DFT results

C<sub>9</sub>H<sub>7</sub>N<sub>5</sub> (space group P-1)
functional: r²SCAN+rVV10 shifted to the HSE06 gap
onset of direct absorption at 1 per μm: 4.66 eV
calculated onset above band gap: 0.01 eV
onset of direct absorption at 10 per μm: 4.72 eV
direct absorption at 589 nm: 0.00 per μm
efficiency of an ideal solar cell 0.5 μm thick by direct absorption: 0.0 %

magnesium oxide (MgO) (space group P6<sub>3</sub>/mmc)
functional: hybrid DFT (HSE06)
calculated band gap: 6.02 eV
expt.: MgO (rocksalt, Fm-3m): band gap 7.77 eV (300 K)

K<sub>3</sub>SbS<sub>3</sub> (space group P2<sub>1</sub>3)
functional: r²SCAN+rVV10
electron density of states mass: 4.6 m_e
effective density of conduction states at 300 K: 2.5e+20 per cm³
distance to the next conduction band: 0.00 eV
hole mass: 11 m_e
hole density of states mass: 17 m_e
effective density of valence states at 300 K: 1.8e+21 per cm³

Ge<sub>7</sub>F<sub>16</sub> (space group Cc)
functional: r²SCAN+rVV10
mean Bader charge (Ge): 1.74 e
mean Bader charge (F): -0.76 e

RbH<sub>2</sub>SI (space group Pmma)
functional: hybrid DFT (HSE06)
calculated band gap: 4.80 eV

PdSeS (space group P3m1)
functional: r²SCAN+rVV10
width of hyperbolic range: 0.00 eV
mean interband ε2 from 800 to 2500 nm: 44

YTaPd2Sn2 (space group Pmn21)
functional: DFT (r2SCAN)
energy above hull: 45 meV/atom
cohesive energy: 5.10 eV/atom
density: 9.17 g/cm³
formation energy with spin-orbit coupling: -0.631 eV/atom

intermetallic SrCu<sub>2</sub>Zn (space group Pmmn)
functional: DFT (r2SCAN)
field gradient Vzz (Sr): -5.97 ×10²¹ V/m²
field gradient's asymmetry (Sr): 0.23
quadrupole coupling size (Sr): 44.1 MHz
highest NQR line (Sr): 7.31 MHz
field gradient Vzz (Cu): 5.76 ×10²¹ V/m²
field gradient's asymmetry (Cu): 0.17

intermetallic Sr<sub>2</sub>CoCuSn<sub>4</sub> (space group Amm2), 119Sn Mössbauer effect
functional: DFT (r2SCAN)
mean isomer shift against CaSnO3 or SnO2: 1.94 mm/s

InGeSbO<sub>6</sub> (space group P4<sub>2</sub>nm)
functional: DFT (r2SCAN)
nearest neighbours (Ge–O): 1.91 Å
nearest neighbours (Sb–O): 1.99 Å
nearest neighbours (In–O): 2.11 Å

bismuth gold oxide (BiAuO<sub>2</sub>) (space group C2/m)
functional: DFT (r2SCAN)
shear modulus: 17.3 GPa
Young's modulus: 47.2 GPa
Poisson ratio: 0.37
density: 10 g/cm³
hydrostatic bulk modulus: 55.4 GPa
universal anisotropy index: 5.7

Ti4CAs2N (space group P-3m1)
functional: DFT (r2SCAN)
volume: 13.0 Å³/atom

C<sub>18</sub>H<sub>24</sub>N<sub>10</sub>O<sub>12</sub>Zn (space group P-1)
functional: r²SCAN + spin-orbit coupling
valence spin splitting: 0.00 meV
valence spin splitting coefficient α: 0.00 eV Å
conduction spin splitting: 0.00 meV
conduction spin splitting coefficient α: 0.00 eV Å

francium ytterbium copper sulfide (FrYbCuS<sub>3</sub>) (space group Cmcm)
functional: r²SCAN+rVV10
mean Bader basin volume (Fr): 39.3 Å³
mean Bader basin volume (Yb): 14.1 Å³
mean Bader basin volume (Cu): 12.9 Å³
mean Bader basin volume (S): 29.9 Å³

thallium chromium neptunium selenide (Tl<sub>3</sub>Cr<sub>2</sub>NpSe<sub>6</sub>) (space group C2/m)
functional: r²SCAN+rVV10
sizes of spin moments (with spin-orbit coupling, Cr): 3.12 μB
sizes of spin moments (with spin-orbit coupling, Np): 3.27 μB
net spin moment (with spin-orbit coupling): 9.85 μB per formula unit

Hf2ON2 (space group P1)
functional: r²SCAN shifted to the HSE06 gap
refractive index at 589 nm (at 47° from c): 2.55
refractive index at 589 nm (at 27° from a): 2.56
refractive index at 589 nm (nearly perpendicular to the ac plane): 2.58